LAK on r²SCAN geometries predicts that a Ga atom (bonded to 4 O; to 5 O without the defect; 3.25 Å from the defect) at an O vacancy (charge 0; the missing O was bonded to 1 In and 3 Ga; nearest metals Ga at 1.6 Å, Ga at 1.7 Å, Ga at 2.3 Å, In at 2.7 Å and Ga at 3.2 Å) in amorphous indium-gallium oxide (1:2 In:Ga) (remark: such values missed their lab check; a learned potential made the glass) has a quadrupole coupling C_Q of ⁷¹Ga of -15.2 MHz.

r²SCAN+rVV10 predicts that the reaction YCl3(N2H4)* + N2H4(g) → YCl3(N2H4)2* at a top Y atom (originally bonded to 5 O) on adsorbate-free Y2O3(111) (bixbyite) (1.94 nm² cell) (remark: not checked against measurements; a state may be metastable) has a reaction energy of the ligand's uptake of -0.85 eV.